Ni6Ga2N [P4/mmm] | r²SCAN | free-carrier plasma energy without interband screening: 2.88 eV | smallest principal Drude plasma energy ħω_p: 2.37 eV | lowest bulk plasmon energy: 16.50 eV | localised surface plasmon Q factor (−ε$_{1}$/ε$_{2}$) for 633 nm light: 0.06 | percentage of solar radiation absorbed by an opaque slab: 44 % | luminous transmittance of a 10 nm thick film: 31 %
Ba$_{5}$Sr$_{5}$In$_{2}$ [C2/m, #12] | r²SCAN | shear modulus G: 6.4 GPa | elastic modulus (E): 16.6 GPa | Poisson's ratio ν: 0.29 | ρ$_{calc}$: 3.67 g/cm3 | bulk modulus of elasticity: 12.8 GPa | Ranganathan–Ostoja-Starzewski anisotropy index: 0.81
Fr$_{2}$Ag$_{2}$HfSe$_{4}$ [C222, #21] | HSE06 | calculated band gap E$_{g}$: 2.59 eV
Sc2RuSnC [P4/mmm] | r²SCAN | calculated band gap E$_{g}$: 0.00 eV